First-principles data

1. layered hexagonal (held flat) GaN with Ca on 16.7% of the cation sites and Ti on 16.7% of the cation sites, stress-free, one quasi-random Ga32Ca8Ti8N48 cell: r2SCAN meta-GGA (remark: not checked against measurements) a 3.453 Å, c-axis lattice parameter 4.634 Å
2. Zn-Hf co-doped wurtzite GaN with 16.7% Zn and 16.7% Hf on the cation sites, (0001) epitaxial film, 0% biaxial strain, alloy modeled by one Ga32Zn8Hf8N48 SQS: DFT-LDA (remark: not checked against measurements) a 3.230 Å, c-axis lattice parameter 5.172 Å